When a neutral Sn atom on Ga's site in H-covered GaN(0001) (H on three top atoms in four, 1.05 nm² cell) is calculated with r²SCAN+rVV10 (remark: the polar slab has an unscreened field; the reference has a trapped carrier, so it depends on that one's depth), the mean length of the Sn atom's bonds to the host (in the top atomic layer (a covered site)) is 2.07 Å, the average Sn–host bond length at a threefold site of the top atomic layer is 2.09 Å, the avg. Sn-host bond length (Sn in atomic layer 3) is 2.05 Å and the d̄_Sn-host, fifth atomic layer is 2.04 Å.